Computed values

DD-PBE0 on HSE06 geometries run on InGaZnO4 [P2/m], Zn-on-In antisite defect (Zn_In), Ga and Zn ordered in rows, charge +1, spin 1, on the In site with 6 O at a mean 2.19 Å, about Cs symmetry, nucleus: Zn with 4 O at 1.95 to 2.06 Å, 2.06 Å from the atom with the most spin, mean of 2 alike (remark: the isotropic part lacks core polarization) finished: ⁶⁷Zn isotropic hyperfine interaction A_iso = -18.0 MHz, axial hyperfine parameter b(⁶⁷Zn) (where A∥ = a + 2b) = 2.66 MHz
PBEsol on HSE06 geometries run on wurtzite ZnO, missing O atom (v_O), charge +1, spin 1/2, about C3v symmetry, nucleus: Zn with 3 O at 1.92 Å, 3.41 Å from the atom with the most spin (remark: this charge is never the stable one; the isotropic part lacks core polarization) finished: ⁶⁷Zn isotropic hyperfine interaction A_iso = 37.9 MHz, axial hyperfine parameter b(⁶⁷Zn) (where A∥ = a + 2b) = 4.00 MHz